{"compound": "Pt2PdNiSi4", "space_group": "Pm", "system": "-2% biaxial strain in the (100) plane", "method": "DFT (PBEsol)", "longest distance from Si to its first shell of neighbours [Å]": 2.697, "strain normal to the (100) plane [%]": 2.212}
{"compound": "monoclinic ordered Si0.5Ge0.5", "space_group": "Cm", "system": "uniaxially strained by -3% along [100]", "method": "DFT-LDA", "longest distance from Si to its first shell of neighbours [Å]": 2.384, "mean transverse strain [%]": 0.731}
{"compound": "orthorhombic ordered NiSi0.25Ge0.75", "space_group": "Pmn21", "system": "uniaxially strained by +3% along [001]", "method": "r2SCAN meta-GGA", "longest distance from Si to its first shell of neighbours [Å]": 2.431, "mean transverse strain [%]": -1.056}
{"compound": "monoclinic RuNi3Si4", "space_group": "Pm", "system": "(001) plane strained biaxially by -0.5%", "method": "DFT (PBE)", "longest distance from Si to its first shell of neighbours [Å]": 2.625, "strain normal to the (001) plane [%]": 0.425}
{"compound": "orthorhombic Ba3Al2Si2", "space_group": "Immm", "system": "(010) plane strained biaxially by +2%", "method": "DFT (PBEsol)", "longest distance from Si to its first shell of neighbours [Å]": 2.560, "strain normal to the (010) plane [%]": -1.198}
{"compound": "monoclinic ordered NiGe0.25Si0.75", "space_group": "Pm", "system": "P = 8 GPa", "method": "DFT (PBE)", "longest distance from Si to its first shell of neighbours [Å]": 2.691, "change in volume [%]": -4.505}
{"compound": "SnGeSi2O8", "space_group": "Pm", "system": "+1.5% biaxial strain in the (001) plane", "method": "DFT (PBEsol)", "longest distance from Si to its first shell of neighbours [Å]": 1.877, "strain normal to the (001) plane [%]": -1.576}
{"compound": "monoclinic HfTi2SiO8", "space_group": "Pm", "system": "uniaxially strained by -1.5% along [010]", "method": "r2SCAN meta-GGA", "longest distance from Si to its first shell of neighbours [Å]": 1.874, "mean transverse strain [%]": 0.461}